{"compound": "Ni3SbH", "space_group": "Pm-3m", "method": "r2SCAN meta-GGA", "volume [Å³/atom]": 10.5}
{"compound": "Sn6As2P3S", "space_group": "Cmmm", "method": "r2SCAN meta-GGA", "volume [Å³/atom]": 22.6}
{"compound": "Ca2Zn2I", "space_group": "P63/mmc", "method": "r2SCAN meta-GGA", "phonon-limited resistivity at 300 K [μΩ cm]": 33.0}
{"compound": "Hg3TiMoO2F8", "space_group": "P1", "method": "r2SCAN meta-GGA", "density [g/cm³]": 5.74, "energy above competing phases [meV/atom]": 22, "cohesive energy [eV/atom]": 4.02}